Calculated properties

the reaction HCHO* → HCO* + H* on Ru(0001) precovered with 5.9 Cl per nm², 1.02 nm² cell; harmonic transition-state theory on optB88-vdW//rev-vdW-DF2 (remark: the same calculation in rev-vdW-DF2 missed its lab check on clean surfaces' barriers); log10 k_fwd (s⁻¹) at 200 °C: 12.1; log10 k_fwd (s⁻¹) at 300 °C: 12.3; log10 k_fwd (s⁻¹) at 400 °C: 12.5; log10 of the reverse rate constant in s⁻¹ at 300 °C, per site at unit coverages: 7.3
reaction AlH(Cp)* → Al(Cp)* + H* on Al/Cu-terminated η2-CuAl(001) (axes b < c < a); harmonic transition-state theory on r2SCAN+rVV10//rev-vdW-DF2 (remark: the same calculation in rev-vdW-DF2 missed its lab check on barriers); log10 k_fwd (s⁻¹) at 200 °C: 8.2; log10 k_fwd (s⁻¹) at 300 °C: 9.2; log10 k_fwd (s⁻¹) at 400 °C: 9.7; log10 of the reverse rate constant in s⁻¹ at 300 °C, per site at unit coverages: 13.0